Ba2AgTeO6 (space group I4/m) by r²SCAN → enthalpy of formation -1.88 eV atom⁻¹
InNa$_5$O$_4$ (space group Pmmn) by GGA-PBE → enthalpy of formation -1.39 eV atom⁻¹